crystal	symmetry	case	method	remark	result
intermetallic Mg2Pd3Sn2	R3m	Ag on the Pd site (AgPd) (site 2 of 3), 1/12 substitution	SG4	-	average DOS within approximately ±0.4 eV of the Fermi level 0.380 states/eV per atom
magnesium cadmium mercury sulfide (MgCd3Hg2S6)	Cm	Au on the Hg site (AuHg) (site 1 of 2), 1/6 substitution	HSE06	-	calculated width of the largest electronic gap close to EF 0.981 eV; calculated E_LUMO − E_HOMO 0.416 eV; net magnetic moment of the simulation cell (spin only) 1 μB; highest spin magnetic moment among all atomic sites 0.288 μB
chromium(III) nitride	I4/mmm	Ti on the Cr site (TiCr), 1/16 substitution	HSE06	doubtful: the moment doesn't fit the electron count, so bands are partly filled on this k-mesh	calculated width of the largest electronic gap close to EF 1.070 eV; calculated E_LUMO − E_HOMO 0.000 eV; net magnetic moment of the simulation cell (spin only) 3.25 μB; highest spin magnetic moment among all atomic sites 2.846 μB
ordered CdS0.5Se0.5	Pmm2	neutral Cd monovacancy (VCd) (site 6 of 6), pure-element reservoirs, 32-atom supercell	AM05	doubtful: it includes the strain energy of another functional's geometry	E_form 3.40 eV
intermetallic Ti6Co7	R-3m	(10-11) facet, 12.1-Å-thick slab	PBEsol	-	E_surf 2.82 J/m2
intermetallic IrNiCuAl3	P4mm	-	PBEsol	-	average DOS within approximately ±0.4 eV of the Fermi level 0.267 states/eV per atom
intermetallic Ba2Sr2Cu	P4/mmm	neutral Sr self-interstitial (Sr_i), pure-element reservoirs, 30-atom supercell	vdW-DF2	doubtful: it includes the strain energy of another functional's geometry	E_form 0.69 eV
Y8SbAs3Te4	R-3m	neutral H at an interstitial site (H_i), calculated in a cell of 32 atoms	r2SCAN	-	displacement d_max of the most displaced host atom 0.150 Å
Co3Pd3Ni	R3m	-	PBEsol	-	ΔHf 0.09 eV atom⁻¹
manganese hafnium fluoride (MnHfF6)	R-3	-	PBEsol+U	doubtful	hole effective mass mh* harmonically averaged over directions 1.671 m0
MgSc2B6	P6/mmm	(10-10) surface, 9.3 Å film	HSEsol	-	average DOS within approximately ±0.2 eV of the Fermi level 0.189 states/eV per atom
orthorhombic PtSi	Pnma	Mg substituting for Si, 1 in 16	r2SCAN	-	lattice parameter a 5.595 Å; b-axis lattice constant 3.623 Å; cell length c 5.973 Å; average distance from the dopant site to its 8 nearest neighbors 2.698 Å; relative change in volume per atom 0.402 %
hafnium chromium nitride (Hf2CrN3)	Immm	(001) facet, 13.8-Å-thick slab	HSE06	doubtful: it includes the strain energy of another functional's geometry	E_surf 2.84 J/m2
Sr3MnN3	P63/m	-	PBEsol	-	average DOS within approximately ±0.4 eV of the Fermi level 0.466 states/eV per atom; spin polarization around the Fermi energy 53.65 %; highest spin magnetic moment among all atomic sites 0.875 μB
ordered Hf0.75Zr0.25S1.75Se0.25	Pm	-	rVV10	-	calculated width of the largest electronic gap close to EF 0.807 eV; calculated E_LUMO − E_HOMO 0.807 eV
Sr5O4	I4/m	(100) surface, 8.2 Å film	PBEsol	-	E_surf 0.60 J/m2
Pb7S3Se4	C2/m	-	PBEsol	without LO-TO splitting	maximum zone-center phonon frequency (no LO-TO splitting) 209 cm^-1
MoSTe	Imm2	free-standing 2D crystal, layer count 2	optB88-vdW	-	EA 4.13 eV
Y4AsP2	P21/m	Zr on the Y site (ZrY) (next to 4 P), 1/16 substitution	r2SCAN	-	average DOS within approximately ±0.4 eV of the Fermi level 0.544 states/eV per atom
V2Co2Zn	P4/mbm	(100) surface, 10.1 Å film	PBEsol	-	mean distance to the closest neighbouring atom 2.409 Å; separation of the film's two opposite outermost atomic planes 8.867 Å; closest atom–atom distance 2.335 Å
mercury zinc selenide (HgZn2Se3)	Cc	-	HSE06	-	cell volume per atom 25.1 A^3/atom
Sc2MoAl3	R-3m	neutral Mo-on-Sc antisite, 24-atom cell, from the pure elements	PBEsol	-	E_form 1.62 eV
CsUZrTe5	Pmma	neutral Zr vacancy, 32-atom cell	r2SCAN	-	average DOS within approximately ±0.4 eV of the Fermi level 0.508 states/eV per atom; spin polarization around the Fermi energy 44.91 %; net magnetic moment of the simulation cell (spin only) 7.271 μB; highest spin magnetic moment among all atomic sites 2.181 μB
ZrTi3Ge2	I4mm	neutral N interstitial, 30-atom cell, from the pure elements	HSE06	doubtful: it includes the strain energy of another functional's geometry	E_form -0.90 eV
CoSc2SiGe	C2/m	-	SevenNet-0 (machine-learned potential)	-	cell volume per atom 16.6 A^3/atom
CuZrSiP	P4/nmm	(100) facet, 3.6-Å-thick slab	PET-OMat-S (machine-learned potential)	-	E_surf 1.51 J/m2
intermetallic ScRhCu2	I4/mmm	(100) facet, 7.3-Å-thick slab	r2SCAN	-	mean distance to the closest neighbouring atom 2.529 Å; separation of the film's two opposite outermost atomic planes 5.613 Å; closest atom–atom distance 2.494 Å
Tl4SiS4	Cc	Cd on the Tl site (CdTl) (site 1 of 4), 1/16 substitution	r2SCAN	-	substitutional energy 0.96 eV
intermetallic Sr2Rh5Zn5	Pmmm	neutral Rh monovacancy (VRh) (next to 3 Rh and 5 Zn), calculated in a cell of 24 atoms	r2SCAN	-	average DOS within approximately ±0.4 eV of the Fermi level 0.523 states/eV per atom
lead cadmium sulfide (Pb2CdS3)	Immm	(001) facet, 18.2-Å-thick slab	MGGAC	-	calculated electronic band gap 0.98 eV
Y4RuPt3	P4/mmm	(110) surface, 12.1 Å film	r2SCAN+SOC	-	electron work function 3.43 eV
BiAg2SbSe4	Imma	(110) facet, 11.4-Å-thick slab	PBEsol	-	ionization potential (IP) 4.51 eV